[DFT (PBEsol)] nickel [Fm-3m], Cd impurity on the (111) surface, unreconstructed vicinal (332) surface, close-packed B-type steps (triangular microfacet), terrace width 11.3 Å, Cd adatom in an fcc hollow site on the terrace, one per 7.3 Å of step length (remark: not checked against measurements; on a coarse k-mesh): relative energy ΔE with respect to the preferred terrace adatom site = 0.00 eV
[DFT (PBEsol)] elemental ruthenium [P6_3/mmc], Au impurity on the (0001) surface, dense-packed B step with triangular microfacets, non-reconstructed (01-19) vicinal with an A-B-A-B step sequence and 10.5 Å mean step spacing, hcp-site Au_ad on the terrace, one every 8.1 Å of step (remark: not checked against measurements; on a coarse k-mesh): relative energy ΔE with respect to the preferred terrace adatom site = 0.01 eV